Simulation summary

Calculations on a substitutional Mo impurity at the Nb site (3-fold site) in hexagonal niobium nitride (P-62m) (1 of 18 replaced) with r2SCAN yield a N(E) within ~0.4 eV of EF of 0.194 states/eV per atom.
Calculations on a substitutional Mn impurity at the Ni site in rhombohedral CoNi2Sn4 (R-3m) (1 of 8 replaced) with PBEsol yield a N(E) within ~0.4 eV of EF of 0.603 states/eV per atom, an electron spin polarization in an energy window around EF of -3.45 % and a largest local spin magnetic moment μ_spin of 2.495 μ_B.
Calculations on a neutral Si vacancy (site 7 of 8) in SnSi8C (Cm) (30-atom cell) with BLYP yield a N(E) within ~0.4 eV of EF of 0.289 states/eV per atom.
Calculations on a substitutional Mg impurity at the Cu site in monoclinic Cu2HgSnS2Te2 (C2) (1 of 8 replaced) with HSE12 yield a N(E) within ~0.4 eV of EF of 0.164 states/eV per atom.